[r2SCAN] Ti5ZnAl2 (C2/m), Sn_Al defect, 1 in every 8 substituted: lattice constant a = 5.663 Å, lattice constant b = 5.662 Å, lattice constant c = 8.581 Å, mean distance from the doped site to its 12 nearest neighbours = 2.885 Å, change in volume per atom = 1.195 %
[HSE06] CaMoO4 (C2/m): lattice constant a = 11.00 Å, lattice constant b = 10.11 Å, lattice constant c = 7.473 Å, β of the conventional cell = 103.0 °
[r2SCAN] La4P3F (Cmmm), Se_P defect (site 2 of 2), 1 in every 12 substituted (remark: doubtful: the cells may differ in a second way, such as a distortion that only some of them made, so their differences needn't come from the stated change): lattice constant a = 8.426 Å, lattice constant b = 11.79 Å, lattice constant c = 4.238 Å, mean distance from the doped site to its 6 nearest neighbours = 3.036 Å, change in volume per atom = 1.823 %
[r2SCAN] ScTeS (Cmcm), Cl substituting for Te, 1 in 12: lattice constant a = 3.947 Å, lattice constant b = 14.82 Å, lattice constant c = 5.252 Å, mean distance from the doped site to its 4 nearest neighbours = 2.885 Å, change in volume per atom = 0.590 %
[r2SCAN] Mg14YSn (P-6m2): lattice constant a = 6.498 Å, lattice constant c = 10.23 Å
[r2SCAN] La5Rh2Ge (Fmmm): lattice constant a = 11.35 Å, lattice constant b = 11.37 Å, lattice constant c = 13.57 Å
[r2SCAN] BaScAu (P4/nmm): lattice constant a = 4.882 Å, lattice constant c = 7.590 Å, density = 6.963 g/cm³, mean distance to the nearest neighbour = 2.993 Å, shortest distance between two atoms = 2.793 Å
[r2SCAN] InAl5As3Sb3 (P3m1): lattice constant a = 4.232 Å, lattice constant c = 20.86 Å
[HSE06] Mg3Cd3Zn2O8 (C2/m): lattice constant a = 20.42 Å, lattice constant b = 3.100 Å, lattice constant c = 5.502 Å
[HSE06] Mg3Pb4S3Se4 (R3m): lattice constant a = 4.053 Å, lattice constant c = 71.41 Å
[r2SCAN] CaY2Al9 (R-3m), Sr_Y defect, 1 in every 8 substituted: lattice constant a = 5.626 Å, lattice constant c = 26.26 Å, mean distance from the doped site to its 16 nearest neighbours = 3.356 Å, change in volume per atom = 0.953 %
[r2SCAN] Sc5Al3N8 (R-3m), C substituting for N (site 3 of 4), 4.17% C: lattice constant a = 3.077 Å, lattice constant c = 60.08 Å, mean distance from the doped site to its 6 nearest neighbours = 2.242 Å, change in volume per atom = 0.548 %
[r2SCAN] InGa4BP6 (P1), Cd_Ga defect (site 1 of 4), 1 in every 8 substituted: lattice constant a = 3.802 Å, lattice constant b = 6.602 Å, lattice constant c = 10.24 Å, mean distance from the doped site to its 4 nearest neighbours = 2.502 Å, change in volume per atom = 1.304 %
[r2SCAN] WNi3 (Pm-3n): lattice constant a = 4.549 Å
[r2SCAN] InP, Fe_In defect, 1 in every 16 substituted: lattice constant a = 5.875 Å, mean distance from the doped site to its 4 nearest neighbours = 2.369 Å, change in volume per atom = -1.627 %
[r2SCAN] IrCo2Ni (P4/mmm): lattice constant a = 3.592 Å, lattice constant c = 3.676 Å